First-principles data

GGA-PBEsol predicts that CuPS3 [P42/mnm, tetragonal] (under an applied pressure of 4 GPa) has an atomic volume of 18.0 Å3/atom.